Calculated properties

Within DFT (PBEsol), Pd3Se [Cmcm] is found to have a lowest zone-centre optic mode frequency (negative when imaginary) of 49.65 cm^-1. Within DFT (PBEsol), the (100) face of MgCdZn2O4 (magnesium cadmium zinc oxide) [I-4m2, no. 119] (8.8 Å thin film) is found to have an electron affinity of 4.01 eV.